When Hf5Rh2In4 (space group Pbam) is calculated with DFT-r2SCAN, the shear modulus is 63 GPa and the Young's modulus is 163 GPa.

When Mg3CdSe4 (space group P-43m) is calculated with DFT-r2SCAN, the shear modulus is 17 GPa and the Young's modulus is 46 GPa.

We ran DFT-r2SCAN on Ca2FeNbO6 (space group P21/c) and found that its shear modulus is 91 GPa and its Young's modulus is 233 GPa.

When Ti2PTe2 (space group R-3m) is calculated with r²SCAN+rVV10, the shear modulus is 28 GPa and the Young's modulus is 70 GPa.

When CaAu8Bi3 (space group R3m) is calculated with r²SCAN+rVV10, the shear modulus is 26 GPa and the Young's modulus is 73 GPa.

When Mn5O8 (space group C2/m) is calculated with r²SCAN+rVV10, the shear modulus is 61 GPa and the Young's modulus is 162 GPa.

We ran DFT-r2SCAN on AuZn2 (space group I4/mmm) and found that its shear modulus is 20 GPa and its Young's modulus is 56 GPa.

When CaTe (space group F-43m) is calculated with r²SCAN+rVV10, the shear modulus is 4 GPa and the Young's modulus is 10 GPa.

When Na2SrO2 (space group P-3m1) is calculated with DFT-r2SCAN, the shear modulus is 44 GPa and the Young's modulus is 108 GPa.

When Li4IrO5 (space group I4/m) is calculated with DFT-r2SCAN, the shear modulus is 64 GPa and the Young's modulus is 152 GPa.

We ran r²SCAN+rVV10 on CuCdGaS3 (space group Cc) and found that its shear modulus is 27 GPa and its Young's modulus is 73 GPa.

When Ca2CuZn2P3 (space group P63/mmc) is calculated with r²SCAN+rVV10, the shear modulus is 54 GPa and the Young's modulus is 132 GPa.

When BaPtGe3 (space group I4mm) is calculated with DFT-r2SCAN, the shear modulus is 46 GPa and the Young's modulus is 116 GPa.

When Mg4NiIn (space group P4/mmm) is calculated with DFT-r2SCAN, the shear modulus is 22 GPa and the Young's modulus is 59 GPa.

We ran DFT-r2SCAN on KCuS (space group Pnma) and found that its shear modulus is 5 GPa and its Young's modulus is 14 GPa.

We ran DFT-r2SCAN on Li2O (space group Pnma) and found that its shear modulus is 51 GPa and its Young's modulus is 126 GPa. In experiments on Li2O (Fm-3m), the Young's modulus is 140 GPa (ceramic).